Simulation summary

monoclinic ordered Cs₁.₅K₀.₅AgSb in Pm by mBJ (remark: doubtful) => electron effective mass m* 0.56 m0
monoclinic ordered Sn₀.₅Si₀.₂₅Ge₀.₂₅SSe in C2 by DFT-PBEsol => electron effective mass m* 0.27 m0
tetragonal LaBiGa₂O₆ in P4/mmm, under an applied pressure of 9 GPa by DFT-PBE (remark: doubtful) => electron effective mass m* 0.43 m0
monoclinic ordered In₀.₆Al₀.₄P₀.₆As₀.₄ in Cm by DFT-PBE => electron effective mass m* 0.08 m0
monoclinic In₂Al₅PAs₆ in Cm by DFT-PBE => electron effective mass m* 0.08 m0
orthorhombic ordered Ge₀.₃Si₀.₇ in Imm2, (001) in-plane biaxial strain of -1.5% by DFT-PBE => electron effective mass m* 0.25 m0
HgCl in I4/mmm, +2% biaxial strain in the (100) plane by rev-vdW-DF2 => electron effective mass m* 0.72 m0
tetragonal TeI₂ (tellurium diiodide) in P4₂/mnm by rev-vdW-DF2 => electron effective mass m* 0.42 m0
tetragonal ordered MgSe₀.₂₅Te₀.₇₅ in P4̄m2 by WC => electron effective mass m* 0.19 m0
defect chalcopyrite HgAl₂Te₄, under an applied pressure of 4 GPa by DFT-PBEsol => electron effective mass m* 0.24 m0
Hf3ZrO8 in Pmm2, +2.25% biaxial strain in the (100) plane by WC => electron effective mass m* 1.24 m0
Sc3InN4 in Pm-3m by PBE+D2 => electron effective mass m* 0.31 m0
trigonal KAgF₂ in P3̄m1 by DFT-PBEsol => electron effective mass m* 0.56 m0
rhombohedral Bi₂FeAlO₆ in R3 by SCAN (remark: not the ground state) => electron effective mass m* 4.00 m0
Ruddlesden-Popper Sr2HfO4 in I4/mmm by DFT-PBEsol (remark: doubtful) => electron effective mass m* 0.49 m0
rhombohedral InCrO₃ in R3c by r2SCAN+rVV10 => electron effective mass m* 0.39 m0